Formula & Symmetry & Case & Method & Remark & Net magnetic moment [μB/atom] \\
\hline
Fe$_{2}$CoPd(110) surface & P4/mmm & thickness t = 3.9 Å & DFT (LDA) & - & 2.0 \\
Co2PtNi2 & R3m & (11-20) surface, 6.4 Å film & DFT-PBE & - & 1.1 \\
CoIr2 & P-3m1 & - & WC & doubtful & 0.5 \\
TiVO4 & I-4m2 & (100) surface, 3.7 Å film & DFT-PBEsol & - & 0.1 \\
PdNiAu2 & P4/mmm & (110) surface, 4.1 Å film & DFT-PBE & - & 0.2 \\
FeCoPt & Imm2 & (100) surface, 5.3 Å film & RPBE & - & 1.7 \\
TiCrSe2 & P-3m1 & (11-20) surface, 3.6 Å film & DFT-PBEsol & - & 0.9 \\
CaRuO$_{3}$(100) surface & Pnma & thickness t = 5.5 Å & DFT-PBEsol & - & 0.0 \\
FeCo2 & P-3m1 & (11-20) surface, 6.2 Å film & DFT (LDA) & - & 2.0 \\
BaMn$_{2}$Sb$_{2}$(101) surface & I4/mmm & thickness t = 4.2 Å & DFT-PBE & not the ground state & 1.5 \\
CsCl-type CoFe(110) surface & - & thickness t = 6.0 Å & DFT-PBEsol & - & 2.3 \\
CoCu(11$\bar{2}$0) surface & P$\bar{6}$m2 & thickness t = 6.1 Å & DFT-PBE & - & 0.9 \\
hexagonal Gd$_{2}$O$_{3}$(0001) surface & - & thickness t = 11.9 Å & WC & - & 2.8 \\
dhcp Co(0001) surface & - & thickness t = 4.0 Å & DFT (LDA) & - & 1.6 \\
β-FeB & Pnma & (001) surface, 4.0 Å film & DFT (LDA) & - & 1.0 \\
Ti$_{2}$TaRuO$_{8}$ & Immm & - & DFT-PBEsol & - & 0.1 \\
BaEuTi$_{2}$O$_{6}$ & I$\bar{4}$2m & - & PBEsol+U & - & 0.7 \\
Au & - & (111)-cut slab, roughly 12 Å in thickness, outermost Au sites occupied by Ni & WC & - & 0.3 \\
Ni$_{2}$MnGa(100) surface & I4/mmm & thickness t = 5.6 Å & vdW-DF-C09 & - & 1.0 \\
Fe$_{2}$NiO$_{3}$(001) surface & I4/mmm & thickness t = 13.0 Å & DFT-PBE & - & 1.7 \\
NiClI & R3m & - & DFT (LDA) & - & 0.6 \\
Lu$_{2}$Fe$_{3}$NiB$_{4}$C$_{2}$ & C222 & - & DFT (LDA) & - & 0.3 \\
Ti$_{3}$Cr$_{2}$N$_{5}$ & C2/m & - & WC & - & 0.4 \\
IrCo2Al & Immm & (010) surface, 4.1 Å film & DFT-PBEsol & - & 0.8 \\